1. TiN(111), with a full layer of O in the places of the next N, and H on one O in three, RuO4 adsorbed, 0.93 nm² cell: rev-vdW-DF2//r2SCAN+rVV10 (remark: not checked against measurements; includes a rearrangement of the surface) molecular ΔE_ads (negative for binding) -2.76 eV
2. amorphous HfO₂ with 6.7 OH per 100 Å² of surface, bis(cyclopentadienyl)dimethylhafnium adsorbed on a full inhibitor layer of bis(dimethylamino)dimethylsilane (bound by SiMe2(NMe2)2 + H* → SiC4H12N* + C2H7N; 1.7 per nm²), 1.19 nm² cell: optB88-vdW//r2SCAN+rVV10 (remark: not checked against measurements; one patch of a glass that a learned potential made) molecular ΔE_ads (negative for binding) -0.82 eV
3. amorphous SiO2 with 4.1 OH per nm², Mo(CO)6 adsorbed on a full inhibitor layer of trimethoxy(propyl)silane (bound by Si(nPr)(OMe)3 + H* → SiC5H13O2* + CH4O; 2.8 per nm²), 1.45 nm² cell: ωB97M-V//r2SCAN+rVV10 (remark: not checked against measurements; one patch of a glass that a learned potential made; the slab has a lower form) molecular ΔE_ads (negative for binding) -0.48 eV
4. amorphous Si3N4 with 4.3 NH2 and 4.3 NH per nm², HfCl4 adsorbed on a full inhibitor layer of methanesulfonic acid (bound by MeSO3H + NH2* → CH3SO3* + NH3; 3.4 per nm²), less one molecule per cell,, 1.16 nm² cell: optB88-vdW//r2SCAN+rVV10 (remark: not checked against measurements; a better pose may have been missed; one patch of a glass that a learned potential made; the slab has a lower form) molecular ΔE_ads (negative for binding) -1.23 eV
5. bare Ru(0001), tetrakis(dimethylamido)titanium adsorbed on a full inhibitor layer of aniline (bound by aniline → C6H6N* + ½ H2; 1.9 per nm²), less one molecule per cell,, 1.57 nm² cell: r2SCAN+rVV10 (remark: not checked against measurements) molecular ΔE_ads (negative for binding) -2.81 eV
6. bare tetragonal W2N(001), of the β-Mo2N type, H2 adsorbed, 1.46 nm² cell: r2SCAN+rVV10 (remark: not checked against measurements; the adsorbed molecule has a nearly broken bond; the slab has a lower form) molecular ΔE_ads (negative for binding) -0.83 eV
7. 2×1-reconstructed Si(100) with both atoms of each dimer terminated by one H apiece, 3-hexyne adsorbed, 1.18 nm² cell: optB88-vdW//r2SCAN+rVV10 (remark: not checked against measurements) molecular ΔE_ads (negative for binding) -0.51 eV
8. hydroxylated m-ZrO₂(1̄11) with 4.5 bridging OH/nm², bis(ethylcyclopentadienyl)ruthenium adsorbed on a full inhibitor layer of bis(dimethylamino)dimethylsilane (bound by SiMe2(NMe2)2 + H* → SiC4H12N* + C2H7N; 2.3 per nm²), less one molecule per cell,, 1.33 nm² cell: r2SCAN+rVV10 (remark: not checked against measurements) molecular ΔE_ads (negative for binding) -1.18 eV
9. amorphous TiO₂ with 4.1 OH per 100 Å² of surface, tricarbonyl(trimethylenemethane)ruthenium adsorbed on a full inhibitor layer of bis(dimethylamino)dimethylsilane (bound by SiMe2(NMe2)2 + H* → SiC4H12N* + C2H7N; 2.0 per nm²), less one molecule per cell,, 1.46 nm² cell: r2SCAN+rVV10 (remark: not checked against measurements; one patch of a glass that a learned potential made) molecular ΔE_ads (negative for binding) -0.78 eV
10. amorphous Al₂O₃ with 7.2 OH per 100 Å² of surface, Mo(CO)6 adsorbed on a full inhibitor layer of acetic acid (bound by AcOH + OH* → C2H3O2* + H2O; 5.4 per nm²), less one molecule per cell,, 1.11 nm² cell: optB88-vdW//r2SCAN+rVV10 (remark: not checked against measurements; one patch of a glass that a learned potential made; the reference layer relaxed to a lower form; the slab has a lower form) molecular ΔE_ads (negative for binding) -0.88 eV
11. disordered RuO2 layer on Ru(0001), with 3.8 OH per nm² (a model of ruthenium's native oxide), MoCl5 adsorbed on a full inhibitor layer of bis(dimethylamino)dimethylsilane (bound by SiMe2(NMe2)2 + H* → SiC4H12N* + C2H7N; 1.9 per nm²), 1.57 nm² cell: rev-vdW-DF2//r2SCAN+rVV10 (remark: not checked against measurements; its electronic state is in doubt; one patch of a glass that a learned potential made; the adsorbed precursor is ionized, so this holds only at about one per cell) molecular ΔE_ads (negative for binding) -0.80 eV
12. clean (110) surface of tungsten, tetrakis(dimethylamido)hafnium adsorbed on a full inhibitor layer of butylphosphonic acid (bound by BuPO3H2 → PC4H10O3* + ½ H2; 5.4 per nm²), less one molecule per cell,, 1.48 nm² cell: rev-vdW-DF2//r2SCAN+rVV10 (remark: not checked against measurements; the reference layer relaxed to a lower form) molecular ΔE_ads (negative for binding) -0.61 eV
13. amorphous Si2N2O with 1.7 NH2, 3.4 OH and 3.4 NH per nm², HfCl4 adsorbed on a full inhibitor layer of (dimethylamino)trimethylsilane (bound by SiMe3(NMe2) + H* → SiC3H9* + C2H7N; 2.5 per nm²), less one molecule per cell,, 1.18 nm² cell: HSE06-D3(BJ)//r2SCAN+rVV10 (remark: not checked against measurements; one patch of a glass that a learned potential made; the slab has a lower form) molecular ΔE_ads (negative for binding) -1.25 eV
14. clean (111) surface of copper, tetrakis(ethylmethylamido)hafnium adsorbed on a full inhibitor layer of acetylacetone (enol) (bound by Hacac → C5H7O2* + ½ H2; 2.7 per nm²), less one molecule per cell,, 1.48 nm² cell: rev-vdW-DF2//r2SCAN+rVV10 (remark: not checked against measurements) molecular ΔE_ads (negative for binding) -0.97 eV
15. amorphous Ta₂O₅ with 4.7 OH per 100 Å² of surface, tricarbonyl(trimethylenemethane)ruthenium adsorbed on a full inhibitor layer of trimethoxy(propyl)silane (bound by Si(nPr)(OMe)3 + H* → SiC5H13O2* + CH4O; 1.6 per nm²), less one molecule per cell,, 1.27 nm² cell: optB88-vdW//r2SCAN+rVV10 (remark: not checked against measurements; one patch of a glass that a learned potential made; the slab has a lower form) molecular ΔE_ads (negative for binding) -0.82 eV
16. clean (110) surface of molybdenum, MoCl5 adsorbed on a full inhibitor layer of benzenethiol (bound by PhSH → C6H5* + S* + ½ H2; 2.0 per nm²), 1.54 nm² cell: optB88-vdW//r2SCAN+rVV10 (remark: not checked against measurements) molecular ΔE_ads (negative for binding) -2.44 eV
17. Cu2O(100) with 5.6 bridging OH per nm² (a model of copper's native oxide), carrying the product of Mo(CO)6 → Mo(CO)5* + CO, H2 adsorbed, 1.43 nm² cell: rev-vdW-DF2//r2SCAN+rVV10 (remark: not checked against measurements) molecular ΔE_ads (negative for binding) -0.08 eV
18. Co(0001) precovered with one monolayer of H in threefold fcc hollows, HfCl4 adsorbed, 0.84 nm² cell: rev-vdW-DF2//r2SCAN+rVV10 (remark: not checked against measurements) molecular ΔE_ads (negative for binding) -0.41 eV
19. OH-terminated wurtzite ZnO(0001) with a bridging hydroxyl density of 5.6 nm⁻², HfCl4 adsorbed, 1.08 nm² cell: HSE06-D3(BJ)//r2SCAN+rVV10 (remark: not checked against measurements; includes a rearrangement of the surface; the polar slab has an unscreened field) molecular ΔE_ads (negative for binding) -4.12 eV